{"formula": "Mg2Sb2O7", "sg": "C2/m", "xc": "DFT (r2SCAN)", "crystal density [g cm⁻³]": 4.482, "average nearest-neighbor distance [angstrom]": 1.914, "lattice parameter along the a axis [angstrom]": 6.414, "cell length b [angstrom]": 9.119, "c lattice constant [angstrom]": 5.198, "∠(a, c) of the conventional cell [deg]": 99.96}
{"formula": "ordered In0.5Al0.5P0.5Sb0.5", "sg": "R3m", "xc": "DFT-PBE", "crystal density [g cm⁻³]": 4.339, "average nearest-neighbor distance [angstrom]": 2.509, "lattice parameter along the a axis [angstrom]": 4.312, "c lattice constant [angstrom]": 20.99, "average of the 4 shortest interatomic distances from the Al site [angstrom]": 2.590}
{"formula": "LuY2O4Cl", "sg": "P4/mmm", "xc": "DFT-PBE", "crystal density [g cm⁻³]": 5.621, "average nearest-neighbor distance [angstrom]": 2.344, "lattice parameter along the a axis [angstrom]": 3.870, "c lattice constant [angstrom]": 8.920, "average of the 8 shortest interatomic distances from the Lu site [angstrom]": 2.354}
{"formula": "BaMgHfTiO6", "sg": "Pmmm", "xc": "DFT-PBEsol", "crystal density [g cm⁻³]": 6.291, "average nearest-neighbor distance [angstrom]": 2.134, "lattice parameter along the a axis [angstrom]": 4.009, "cell length b [angstrom]": 5.640, "c lattice constant [angstrom]": 5.650, "average of the 12 shortest interatomic distances from the Mg site [angstrom]": 2.804}